We ran PET-OMat-S (machine-learned potential) on RuCoPtSi6 (ruthenium cobalt platinum silicide) (I4mm) and found that its formation energy is -0.41 eV/atom.

When WSiC2 (P6_3mc) is calculated with r2SCAN+rVV10+SOC, the volume is 11.6 Å³/atom.